DFT results

According to r2SCAN, a Si dangling bond (backed by three C) with added SH near the interface of nitrided SiO2 on the polar faces of 4H-SiC (0.7 Å into the 4H-SiC from interface 1, the Si face, (0001), of 4H-SiC against nitrided SiO2) (remark: one site in one model; its depth differs with its charge; this method missed its lab check) has a bond length S-H (q = 0) of 1.343 Å, a harmonic-approximation S-H stretch wavenumber ν̃ at q = 0 of 2650 cm-1, an anharmonic S-H stretch wavenumber, charge state 0 of 2534 cm-1, a harmonic S-D stretch wavenumber at charge state 0 of 1903 cm-1 and a S-D stretch frequency including anharmonicity, defect charge 0 of 1843 cm-1.